Calculated properties

Q: What does HISS+SOC give for Ta2RuPt (I4/mmm)?
A: The density of states within about 0.2 eV of the Fermi energy is 0.518 states/eV per atom and the mean Fermi speed is 6.627 10⁵ m/s.

Q: What does DFT (LDA) give for Ru on the Al site in tetragonal Al2NiO4 (I41/amd, tetragonal) (1/8 substitution)?
A: The density of states within about 0.4 eV of the Fermi energy is 0.542 states/eV per atom, the spin polarisation near the Fermi level is -82.32 %, the total spin moment per cell is 8.938 Bohr magnetons and the largest on-site spin moment is 1.563 Bohr magnetons.